Calculated properties

compound	space group	theory	result
BaMgI4 (barium magnesium iodide)	P4/nbm	r²SCAN+rVV10	ρ 4.35 g cm⁻³; signed distance to the hull of all other phases (positive above) 66 meV/atom; crystal binding energy relative to isolated atoms 3.24 eV atom⁻¹
LuHfTaO6	P-1	DFT-r2SCAN	ρ 9.82 g cm⁻³; signed distance to the hull of all other phases (positive above) 15 meV/atom; crystal binding energy relative to isolated atoms 7.57 eV atom⁻¹
Lu2CoGa8 intermetallic	P4/mmm	DFT-r2SCAN	ρ 8.61 g cm⁻³; signed distance to the hull of all other phases (positive above) -2 meV/atom; crystal binding energy relative to isolated atoms 3.74 eV atom⁻¹; Fermi-level density of states 0.35 per eV per atom
Ni2TiO4	Fd-3m	r²SCAN+U	ρ 5.23 g cm⁻³; signed distance to the hull of all other phases (positive above) 3 meV/atom